Calculated properties

the filling of voids (a learned potential's choice of filling) gives CrO2 (#12) (element: Li) a number of Li atoms inserted per formula unit of 0.33.
the filling of voids (a learned potential's choice of filling) gives Mo2O3(PO4)2 (P-1) (element: Li) a number of Li atoms inserted per formula unit of 1.